DFT results

amorphous oxide with a metal composition of In:Ga:Zn = 4:2:3, In atom (bonded to 5 O at 2.07 to 2.17 Å), pristine, quenched model 3
functional: LAK on r²SCAN geometries
remark: such values missed their lab check, which had only other elements; a learned potential made the glass
¹¹⁵In C_Q: -250 MHz